{"compound": "NiPt2CoFe6", "space_group": "P4mm", "system": "5 GPa", "method": "DFT (PBEsol)", "cell volume per atom [Å³ per atom]": 12}
{"compound": "Cd2PbSeTe2", "space_group": "Cm", "method": "r2SCANh", "calculated direct gap E_g,dir [eV]": 2.286}
{"compound": "TiZrMo2Si4", "space_group": "Pm", "method": "r2SCAN meta-GGA", "cell volume per atom [Å³ per atom]": 15}
{"compound": "CuNiSr2P2", "space_group": "P-6m2", "method": "DFT (PBEsol)", "C33 [GPa]": 120.1, "C44 [GPa]": 42.71, "Poisson's ratio (Voigt–Reuss–Hill average)": 0.252, "aggregate compressional wave velocity V_P [km/s]": 5.352, "shear sound speed (polycrystalline) [km/s]": 3.082, "Θ_D (elastic) [K]": 377.4}
{"compound": "La2NOCl", "space_group": "P3m1", "method": "SG4", "lowest optical-branch frequency at the BZ center (negative for an imaginary mode) [cm⁻¹]": 108.0}
{"compound": "HfBi2SrO6", "space_group": "R3", "method": "MACE-MPA-0+D3(BJ) (machine-learned potential)", "remark": "without LO-TO splitting", "highest-frequency Γ mode without LO–TO splitting [cm⁻¹]": 600}
{"compound": "PbSnCdSe3", "space_group": "Imm2", "method": "SevenNet-0 (machine-learned potential)", "cell volume per atom [Å³ per atom]": 27}
{"compound": "PbInScI6", "space_group": "P312", "method": "HSE06 hybrid DFT", "CBM effective mass [m_e]": 2.28}
{"compound": "ZnCd3MgS3Se2", "space_group": "P1", "system": "P1 ordering, 47% unlike pairs", "method": "WC", "remark": "doubtful: it includes the strain energy of another functional's geometry", "relative energy vs. the Cm ordering with 37% heteroatomic pairs [meV atom⁻¹]": -8.899}
{"compound": "Ni5CoPd3Pt", "space_group": "Pmm2", "method": "DFT (PBEsol)", "total magnetic moment per atom [Bohr magnetons per atom]": 0.7}
{"compound": "MgNaSbI6", "space_group": "P312", "method": "DFT (PBEsol)", "formation enthalpy [eV per atom]": -1.0}
{"compound": "TiSnSe4", "space_group": "P-42c", "system": "keeping the SnGeSe4 lattice", "method": "DFT (PBEsol)", "density of states within about 0.4 eV of the Fermi energy [states/eV per atom]": 0.241}
{"compound": "GaYO3", "space_group": "Pm-3m", "method": "DFT (PBEsol)", "lowest optical-branch frequency at the BZ center (negative for an imaginary mode) [cm⁻¹]": -165.2, "ε_∞ (isotropic average)": 5.035, "static refractive index n(0) averaged over directions": 2.244, "n_e − n_o": 0.000}
{"compound": "NbZrSTe3", "space_group": "P3m1", "method": "optPBE-vdW", "density of states within about 0.2 eV of the Fermi energy [states/eV per atom]": 0.754}
{"compound": "C4S6", "space_group": "P2_1/c", "system": "1.5 GPa", "method": "DFT-LDA", "CBM effective mass [m_e]": 0.99}
{"compound": "Al3RhPt2", "space_group": "P4/mmm", "method": "DFT (PBEsol)", "remark": "without LO-TO splitting", "highest-frequency Γ mode without LO–TO splitting [cm⁻¹]": 357}